Simulation summary

Within TASK, Ge1 Li2 Te4 Zn1 (I4̄2m) (remark: doubtful) is found to have a harmonic mean of the directional hole effective masses of 0.457 mₑ.
Pb2 Se1 Te2 Zn1 (I4̄m2) was studied in TASK, where its harmonic mean of the directional hole effective masses equals 0.613 mₑ.
Within DFT-LDA, Ga1 I1 Se1 (P2₁/m) is found to have a harmonic mean of the directional hole effective masses of 0.460 mₑ.
Within DFT (PBEsol), Au2 Ga1 Lu1 S4 (I4̄) is found to have a harmonic mean of the directional hole effective masses of 1.393 mₑ.
Within DFT (PBEsol), Br1 H4 I1 Li1 Na1 O2 (Pm) (remark: doubtful) is found to have a harmonic mean of the directional hole effective masses of 0.905 mₑ.
O4 Si1 Zn2 (P3̄m1) was studied in r2SCAN meta-GGA, where its harmonic mean of the directional hole effective masses equals 1.321 mₑ.
Within DFT (PBEsol), CsKNa2Se2 (P4mm) is found to have a harmonic mean of the directional hole effective masses of 1.094 mₑ, a VRH shear modulus G of 9.38 GPa, a VRH Young's modulus of 24.46 GPa, a c11 of 38.41 GPa and a c12 of 7.34 GPa.
In1 N6 Sc4 Y1 (P3̄m1) was studied in DFT (PBEsol) (remark: doubtful: the gap is so narrow that the bands may be inverted), where its harmonic mean of the directional hole effective masses equals 0.390 mₑ.
Ag2 Ba1 S4 Si1 (I222) was studied in DFT (PBEsol), where its harmonic mean of the directional hole effective masses equals 0.403 mₑ, its VRH shear modulus G equals 18.82 GPa, its VRH Young's modulus equals 50.11 GPa, its νH equals 0.332 and its longitudinal sound velocity vl (polycrystalline) equals 3.958 km s⁻¹.
Within DFT (PBEsol), TaNbO2I6 (Cm) (remark: doubtful) is found to have a harmonic mean of the directional hole effective masses of 0.830 mₑ.
Hf1 O4 Zn2 (Imma) was studied in DFT (PBEsol), where its harmonic mean of the directional hole effective masses equals 1.442 mₑ, its VRH shear modulus G equals 58.35 GPa, its VRH Young's modulus equals 156.1 GPa, its νH equals 0.338 and its longitudinal sound velocity vl (polycrystalline) equals 5.597 km s⁻¹.
Bi2Si2O7 (C2/m) was studied in PBEsol+D3(BJ), where its harmonic mean of the directional hole effective masses equals 0.920 mₑ.